We ran r²SCAN + T-matrix on Sn_C in 4H-SiC (4H polytype, hexagonal (h) C site, charge +1, 1 unpaired electron) (remark: not checked against measurements; the defect's scattering is probably a little low; a weak resonance can come from the cell's size; leaves out scattering by the defect's spin or reorientation; rough, as its electronic state depends on the k-points) and found that its phonon frequency at the scattering resonance is 3.6 THz.